First-principles data

Task: estimate the r²SCAN+U result for monoclinic Cr1 O6 Sr2 Ti1 in No. 12.
Answer: E_form -3.05 eV/atom

Task: estimate the r2SCAN meta-GGA result for cubic Al3 Ba1 Ir1 in No. 221.
Answer: E_form -0.55 eV/atom

Task: estimate the r2SCAN meta-GGA result for trigonal Li1 O9 Pu2 Rb3 in No. 164.
Answer: E_form -2.28 eV/atom

Task: estimate the r²SCAN+U result for monoclinic Cu7 Fe1 La6 O20 Sr2 in No. 6.
Answer: E_form -2.42 eV/atom

Q: What does r²SCAN+rVV10 give for SiC3H9Cl in P21/m?
A: The E_form is -0.37 eV/atom.

Task: estimate the r2SCAN meta-GGA result for rhombohedral Li3 Mn3 Rh1 S8 in No. 166.
Answer: E_form -1.01 eV/atom

Q: What does r2SCAN meta-GGA give for hexagonal Mo2 Sc1 in No. 194?
A: The E_form is 0.04 eV/atom.

Q: What does r2SCAN meta-GGA give for HgZnS2 in R3m?
A: The E_form is -0.56 eV/atom.

Task: estimate the r²SCAN+rVV10 result for trigonal Br6 Ge1 Pb2 in No. 162.
Answer: E_form -0.85 eV/atom

Task: estimate the r2SCAN meta-GGA result for FeIr2 in C2/m.
Answer: E_form -0.08 eV/atom

Q: What does r2SCAN meta-GGA give for orthorhombic S5 Sn1 Sr2 in No. 18?
A: The E_form is -1.45 eV/atom.

Q: What does r²SCAN+rVV10 give for monoclinic Cl2 I4 Tl2 Zr1 in No. 12?
A: The E_form is -1.23 eV/atom.